DFT-r2SCAN gives beta-Zr2N2S a nearest neighbours (Zr–N) of 2.13 Å and a nearest neighbours (Zr–S) of 2.83 Å.